When C$_{10}$H$_{14}$O$_{4}$Pt in #2 is calculated with HSE06+D3(BJ), the calculated minimum direct band gap is 3.754 eV.
When chalcopyrite AlCuSe$_{2}$ is calculated with AM05, the calculated minimum direct band gap is 1.146 eV. As measured, it has a band gap of 2.7 eV (chalcopyrite, direct).
When Sn2CdS3 in I4/mmm (I4/mmm order) is calculated with DFT-HSE06, the density of states within about 0.4 eV of the Fermi energy is 0.035 states/eV per atom.
When NaH2I in P21/m is calculated with PET-MAD-S 1.6+D3(BJ) (machine-learned potential) (remark: doubtful), the polycrystalline shear modulus in the Voigt-Reuss-Hill approximation is 6.29 GPa, the Hill-averaged Young's modulus is 15.65 GPa and the ν$_{H}$ is 0.245.
We ran PET-MAD-S 1.6+D3(BJ) (machine-learned potential) on Si2SSe3 in C2/m (C2/m order with 50% unlike pairs) and found that its maximum zone-centre phonon frequency ω$_{max}$ of the modelled cell is 566.6 cm⁻¹ and its relative energy vs. Cm ordering is -0.251 meV atom⁻¹.
We ran SCAN on BaCrPO6 in P312 and found that its m$_{e}$* is 2.34 m_e.
We ran DFT-PBEsol on CuFeSr$_{2}$P$_{2}$ in #187 (remark: not the ground state) and found that its magnetic moment per atom is 0.35 μ_B/atom.
We ran DFT-PBEsol on InSc$_{2}$S in #160 and found that its ΔE$_{f}$ is -1.22 eV/atom.